[r²SCAN+rVV10] Na₃SrEu₂Sb₃ (space group Amm2, No. 38): states at Fermi level with spin-orbit coupling = 0.08 per eV per atom
[r²SCAN] Zr3PtCu2Al3 (space group P-62m): plasma frequency = 2.57 eV, rms Fermi velocity = 3.14 ×10⁵ m/s, resistivity times mean free path = 24.7 ×10⁻¹⁶ Ω m², lowest plasma frequency = 1.98 eV, highest plasma frequency = 3.45 eV, resistivity times mean free path along best axis = 14.5 ×10⁻¹⁶ Ω m²
[r²SCAN] CaYSc₂Se₄ (space group P2/m, No. 10): states at the Fermi level = 0.53 per eV per atom
[r²SCAN] Sc₂Zr₃N₄ (space group P3̄m1, No. 164): magnetic moment = 0.0 μB per atom
[r²SCAN+U] NaMo3O8 (space group C2/m): electron density of states mass = 2.5 m_e, effective density of conduction states at 300 K = 1e+20 per cm³, distance to the next conduction band of its spin = 0.25 eV, hole mass = 5.4 m_e, hole density of states mass = 8.8 m_e, effective density of valence states at 300 K = 6.6e+20 per cm³
[r²SCAN] V₂ZnC (space group R3m, No. 160): volume = 12 Å³ per atom
[r²SCAN] HfNi2P2 (space group P-3m1): wavelength (dip in reflectance) = 470 nm, reflectance (dip in reflectance) = 39 %
[r²SCAN] Co₂Pt₃ (space group I4/mmm, No. 139): interband ε2 (0.5 eV) = 72, interband ε2 (0.75 eV) = 53, interband ε2 (1 eV) = 46, interband ε2 (1.25 eV) = 38, interband ε2 (1.5 eV) = 36, interband ε2 (2 eV) = 25
[r²SCAN+rVV10] TmAlS₃ (space group Ama2, No. 40): volume = 25 Å³ per atom
[r²SCAN] Ni₁₅In₄Si (space group P4/mmm, No. 123): magnetic moment = 0.2 μB per atom
[r²SCAN+rVV10] C₁₀H₁₁NO₂S (space group P1̄, No. 2): computed band gap = 3.6 eV
[r²SCAN shifted to the HSE06 gap] Ca₅MnP₄ (space group Cm, No. 8): refractive index at long wavelengths = 2.78, electronic permittivity = 7.74, refractive index at 589 nm = 3.41, birefringence at long wavelengths = 0.055, birefringence at 589 nm = 0.154, onset of direct absorption at 1 per μm = 2.02 eV
[HSE06] Cs₂YbCdBi₂ (space group P4̄m2, No. 115): computed band gap = 0.8 eV
[r²SCAN] PdAu₄Al (space group Amm2, No. 38): elastic constant (C44) = 43.9 GPa, elastic constant (C55) = 25.7 GPa, elastic constant (C66) = 29.9 GPa
[r²SCAN] BaNi₂N₄ (space group Cmmm, No. 65) (remark: metallic, and in good metals electrons carry most of the heat): bulk over shear modulus = 2.22, longitudinal sound speed = 5.37 km/s, transverse sound speed = 2.85 km/s, mean sound speed = 3.19 km/s, Debye temperature = 385 K, minimum lattice thermal conductivity = 1.0 W/(m K)
[r²SCAN] ordered Hf₀.₅Zr₀.₅Pt (space group Amm2, No. 38): states at the Fermi level per eV per atom of its element (Hf 5d) = 0.43, states at the Fermi level per eV per atom of its element (Zr 4d) = 0.49, states at the Fermi level per eV per atom of its element (Pt 5d) = 0.093